DFT results

non-crystalline Al0.65Zr0.27Hf0.08O1.68 | r2SCAN+rVV10 (remark: a learned potential made the glass) | ρ: 4.487 g/cc | Young's modulus (Y): 140 GPa | average coordination number of the cations: 5.18 | bond length (mean): 1.942 Å | formation energy: -3.38 eV/atom
non-crystalline Ti0.76Ge0.15Ta0.09O2.04 | r2SCAN+rVV10 (remark: a learned potential made the glass) | ρ: 4.451 g/cc | Young's modulus (Y): 113 GPa | average coordination number of the cations: 5.40 | bond length (mean): 1.921 Å | formation energy: -3.03 eV/atom
non-crystalline Bi0.62Ti0.38O1.69 | r2SCAN+rVV10 (remark: a learned potential made the glass) | ρ: 7.330 g/cc | Young's modulus (Y): 70.2 GPa | average coordination number of the cations: 5.62 | bond length (mean): 2.182 Å | formation energy: -2.18 eV/atom
non-crystalline Sb0.52Te0.33S0.15 | r2SCAN+rVV10 (remark: a learned potential made the glass) | ρ: 5.624 g/cc | Young's modulus (Y): 23.8 GPa | ⟨CN⟩: 2.68 | bond length (mean): 2.805 Å | formation energy: -0.0158 eV/atom
non-crystalline Sb0.23Se0.48S0.29 | r2SCAN+rVV10 (remark: a learned potential made the glass) | ρ: 4.276 g/cc | Young's modulus (Y): 15.1 GPa | bond length (mean): 2.471 Å | formation energy: -0.0503 eV/atom
non-crystalline Ge0.2Te0.21Se0.59 | r2SCAN+rVV10 (remark: a learned potential made the glass) | ρ: 4.589 g/cc | Young's modulus (Y): 15.3 GPa | ⟨CN⟩: 2.43 | bond length (mean): 2.458 Å | formation energy: -0.0938 eV/atom
non-crystalline Ga0.08Ge0.34Te0.58 | a learned potential | ρ: 5.338 g/cc | number density of atoms: 30.83 atoms/nm³ | ⟨r⟩: 2.999
amorphous Fe55B23Hf11Ni11 | r2SCAN meta-GGA (remark: a learned potential made the glass) | ρ: 8.775 g/cc | ⟨CN⟩: 12.0 | bond length (mean): 2.510 Å | formation energy: -0.0797 eV/atom
a-Fe-B (25 at.% B, balance Fe) | r2SCAN meta-GGA (remark: a learned potential made the glass) | ρ: 7.258 g/cc | ⟨CN⟩: 12.1 | bond length (mean): 2.441 Å | formation energy: -0.00102 eV/atom
non-crystalline Sn0.73In0.27Ox | r2SCAN+rVV10 (remark: a learned potential made the glass) | ρ: 6.750 g/cc | Young's modulus (Y): 124 GPa | average coordination number of the cations: 5.90 | bond length (mean): 2.097 Å | formation energy: -1.76 eV/atom
non-crystalline silicon oxynitride (N/(N+O) = 0.1) | a learned potential | ρ: 2.323 g/cc | number density of atoms: 69.85 atoms/nm³ | average coordination number of the cations: 3.998
non-crystalline As0.26Se0.74 | a learned potential | ρ: 4.210 g/cc | number density of atoms: 32.54 atoms/nm³ | ⟨r⟩: 2.262